Calculated properties

crystal & symmetry & functional & remark & bulk modulus [GPa] \\
\hline
GaB3P4 & Amm2 & r2SCAN & - & 127 \\
CrIrGa$_{2}$ & Fm$\bar{3}$m & PET-OMat-S (machine-learned potential) & - & 144 \\
Mn$_{2}$Fe$_{3}$Ge$_{3}$ & R$\bar{3}$m & rVV10 & doubtful & 190 \\
Cs$_{2}$SiH$_{2}$F$_{4}$ & C2/m & SevenNet-l3i5 (machine-learned potential) & - & 10 \\
Hf$_{2}$Zr$_{3}$NbN$_{6}$ & P4mm & PET-OMat-S (machine-learned potential) & - & 254 \\
Cd$_{8}$SeS$_{3}$Te$_{4}$ & Pm & Stillinger-Weber (force field) & - & 48 \\
Ga$_{4}$PSb$_{3}$ & P$\bar{4}$3m & PET-OMat-S (machine-learned potential) & - & 50 \\
IrRh4Cu2 & Imm2 & PET-OMAD-S (machine-learned potential) & - & 260 \\
SnGe$_{4}$Si & I$\bar{4}$m2 & PBEsol & - & 65 \\
Pd$_{4}$Pt$_{2}$AlIn & I4/mmm & PBEsol & - & 201 \\
YCuHf2N4 & Cmcm & PET-OMAD-S (machine-learned potential) & - & 212 \\
Fe12Ir2AlSn & P2/m & PBEsol & - & 201 \\